Simulation summary

According to PET-OMAD-S (machine-learned potential), intermetallic Y2Pd2Au (space group P4/mbm) has a Hill-averaged shear modulus GH of 32.03 GPa, a polycrystalline Young's modulus (Hill) of 86.71 GPa, an elastic stiffness c11 of 132.6 GPa, an elastic stiffness c12 of 90.11 GPa, an elastic stiffness c13 of 79.41 GPa and an elastic stiffness c33 of 127.5 GPa.
At the HSE06 level, a (001)-oriented intermetallic VCr3 surface (space group Cmcm) (film thickness 4.0 Å) shows a workfunction of 4.65 eV.
At the HSE06 level, LaYInGa (space group P4mm) shows an average DOS within approximately ±0.4 eV of the Fermi level of 0.447 states/eV per atom.
At the r²SCAN level, Ni5Ga4Al (space group P4/mmm) shows a calculated energy gap of 0.00 eV.
At the r²SCAN level, V_{Ga}⁰ (site 1 of 3) in Ga3AlN3P (space group Pm) (pure-element reservoirs, 32-atom supercell) shows a ΔEf of 4.17 eV.
According to r²SCAN, a slab model of the (100) surface of intermetallic Mg2Ag2In (ca. 8 Å thick, in the ordered crystal's own setting, outermost Ag sites occupied by Hg) (remark: doubtful) has an average DOS within approximately ±0.2 eV of the Fermi level of 0.357 states/eV per atom.
According to PBEsol, a (110)-oriented intermetallic Ba3Ga2 surface (space group C2/c) (film thickness 18.4 Å) has an average DOS within approximately ±0.2 eV of the Fermi level of 0.783 states/eV per atom.
According to r²SCAN, the (100) facet of Pb2HgS3 (lead mercury sulfide) (space group C2/m) (film thickness 12.0 Å) has a calculated energy gap of 1.39 eV.
At the PBEsol level, Au_{Cu} in L21 CeCu2In (1/16 substitution) (remark: doubtful) shows an electron spin polarization in an energy window around EF of 16.82 %, a total spin moment per cell of 1.478 μB and a largest single-site spin moment (m_max) of 0.188 μB.
According to LAK, intermetallic TaIrCu3Ni (space group R3m) (remark: doubtful: it includes the strain energy of another functional's geometry) has an enthalpy of mixing ΔH_mix from the F-43m end members TaIrCu4 and TaIrNi4 of 21.84 meV/atom.
According to PBEsol, Ni_{Ag} (12-fold site) in intermetallic Ag3Cu4 (space group I4/mmm) (1/15 substitution) has a substitution energy E_sub of 0.65 eV.
According to r2SCAN+SOC, a (10-10)-oriented intermetallic Sc3IrRh2Sn3 surface (space group P-62m) (film thickness 19.2 Å) (remark: doubtful: it includes the strain energy of another functional's geometry) has a surface energy of 1.46 J/m2.
According to HSE06, a (010)-oriented BaO6Cl2 surface (space group Fdd2) (film thickness 13.3 Å) has an E_vac − E_VBM of 8.19 eV.
At the HSE06 level, Cs2Te3 (cesium telluride) (space group Immm) shows a calculated maximum bandgap in the neighbourhood of the Fermi energy of 1.290 eV and a calculated energy separation between the highest filled and lowest empty states of 1.290 eV.
According to PET-OMat-S (machine-learned potential), SrPt2GaGe (space group P4/nmm) has a volume per atom of 20.2 Å³/atom.
According to MACE-MPA-0 (machine-learned potential), BaSrRu2O6 (barium strontium ruthenium oxide) (space group I-42m) has a wavenumber of the lowest-lying optical phonon at the Brillouin zone centre (negative if imaginary) of -26.45 cm-1.
At the PBEsol level, Ga5Al2Sb7 (gallium aluminum antimonide) (space group Cm) shows a unit-cell edge length a of 7.499 Å, a b-axis lattice constant of 4.328 Å and a lattice constant c of 24.87 Å.
According to HSE06, Ga_{Al} (site 2 of 2) in ZnAl2SeTe3 (space group P1) (10% Ga substitution) has a calculated maximum bandgap in the neighbourhood of the Fermi energy of 2.302 eV and a calculated energy separation between the highest filled and lowest empty states of 2.302 eV.
According to HISS, a (10-10)-oriented intermetallic Zn2Al7 surface (space group P-31m) (film thickness 8.5 Å) has an average DOS within approximately ±0.2 eV of the Fermi level of 0.265 states/eV per atom.
At the DD-r2SCANH level, Si_{Sn} in Zn2SnGeAs4 (space group I-4) (1/5 substitution) shows a calculated maximum bandgap in the neighbourhood of the Fermi energy of 0.987 eV and a calculated energy separation between the highest filled and lowest empty states of 0.987 eV.
At the r²SCAN level, V_{As}⁰ (site 4 of 4) in In4Al3As4Sb3 (space group Imm2) (28-atom simulation cell) shows a calculated energy separation between the highest filled and lowest empty states of 0.000 eV.
At the HSE06+D3(BJ) level, S_{Sn}⁰ (site 1 of 4) in Sn4S3Se2Te3 (space group P3m1) (pure-element reservoirs, 36-atom supercell) (remark: doubtful: it includes the strain energy of another functional's geometry) shows a ΔEf of 1.36 eV.
According to r2SCAN+D3(BJ), a two-dimensional crystal of USb2O6 (space group C2/m) (2-layer-thick film) has an average nearest-neighbor distance of 1.924 Å, a height difference Δz between the highest and lowest atoms of 8.163 Å and an average interlayer distance d of 4.909 Å.
According to PBEsol, V_{Ba}⁰ in intermetallic BaMg2AuZn (space group I4mm) (25-atom simulation cell) has an average DOS within approximately ±0.4 eV of the Fermi level of 0.618 states/eV per atom.
At the SevenNet-0 (machine-learned potential) level, Ni9AgAu2C3 (space group P-3m1) shows a Hill-averaged shear modulus GH of 29.15 GPa, a polycrystalline Young's modulus (Hill) of 83.09 GPa, a maximum zone-centre vibrational frequency of the computational cell of 519.8 cm-1, an enthalpy of mixing ΔH_mix from the Pm-3m end members Ni3AuC and Ni3AgC of -0.678 meV/atom, an isotropic Poisson ratio (VRH) of 0.425 and a longitudinal wave velocity of the polycrystalline aggregate of 4.649 km/s.
At the HISS level, a (100)-oriented intermetallic Fe3Ir surface (space group Pmmn) (film thickness 6.0 Å) shows a calculated energy gap of 0.00 eV.
At the LDA level, a two-dimensional crystal of InSbGeTe4 (space group R3m) (1L) (remark: doubtful: it includes the strain energy of another functional's geometry) shows an enthalpy of formation of -0.11 eV atom⁻¹.
At the HSE06 level, a (100)-oriented Cd3S2Te surface (space group Imm2) (film thickness 6.4 Å) shows a calculated minimum direct band gap of 2.516 eV.
According to r²SCAN, Au_{Pt}⁰ in intermetallic PtAu4Ag (space group Cmmm) (36-atom simulation cell) has an average DOS within approximately ±0.4 eV of the Fermi level of 0.273 states/eV per atom.
At the vdW-DF3-opt1 level, a (100)-oriented SrRuPF surface (space group P4/nmm) (film thickness 6.0 Å) shows a workfunction of 3.76 eV.
At the r2SCAN+D3(BJ)-ATM level, Ba2LaRuS3O3 (space group Fmm2) shows a largest single-site spin moment (m_max) of 1.600 μB.
At the r²SCAN level, the (001) facet of Hf3CoGe2 (hafnium cobalt germanide) (space group Pnma) (film thickness 10.3 Å) shows a workfunction of 4.24 eV.